Calculated properties

- OH-terminated a-InGaZnO₄ with 1.7 HF/nm² adsorbed (rearranged structure), 1.16 nm^2 surface supercell: r²SCAN+rVV10 (remark: a rebuilt layer, which a real surface needn't reach; one patch of a glass that a learned potential made) number of severed backbonds in the slab cell 1
- (111) surface of cubic bixbyite In₂O₃, initially clean, after substitution of 2 F for each of 5.1 O atoms per nm², 1.78 nm^2 surface supercell: r²SCAN+rVV10 (remark: a rebuilt layer, which a real surface needn't reach) number of severed backbonds in the slab cell 2
- Ru(0001) surface with a (2×2) quarter-monolayer oxygen overlayer at hcp sites and 7.9 subsequently adsorbed chlorine atoms per nm², 1.01 nm^2 surface supercell: r²SCAN+rVV10 number of severed backbonds in the slab cell 0.0
- Si(110) terminated with 1 ML H (one per top Si atom) and loaded with 2.4 HCl/nm², 1.25 nm^2 surface supercell: r²SCAN+rVV10 (remark: a rebuilt layer, which a real surface needn't reach) number of severed backbonds in the slab cell 3
- α-quartz SiO2(0001) with 9.7 geminal silanols per nm², after replacing 3.5 OH per nm² by F, 1.44 nm² cell: r²SCAN+rVV10 number of severed backbonds in the slab cell 0.0
- Si0.5Ge0.5(100), with OH on each dimer's Si and H on its Ge, on alternate sides of the row, after replacing 0.8 OH per nm² by F, 1.23 nm^2 surface supercell: r²SCAN+rVV10 (remark: one random arrangement of the alloy) number of severed backbonds in the slab cell 0.0
- hydroxylated monoclinic HfO2(001), with 7.6 bridging OH per nm², after adsorbing 5.7 HF per nm², 1.05 nm² cell: r²SCAN+rVV10 (remark: a rebuilt layer, which a real surface needn't reach) number of severed backbonds in the slab cell 2
- initially bare Cu(100), after adsorbing 15.8 Cl per nm², 1.01 nm² cell: r²SCAN+rVV10 (remark: a rebuilt layer, which a real surface needn't reach) number of severed backbonds in the slab cell 43
- H/Ge(100), coverage 12.5 H nm⁻², adsorbed on the clean p(2×2) buckled-dimer reconstruction, 1.28 nm^2 surface supercell: r²SCAN+rVV10 (remark: a rebuilt layer, which a real surface needn't reach) number of severed backbonds in the slab cell 4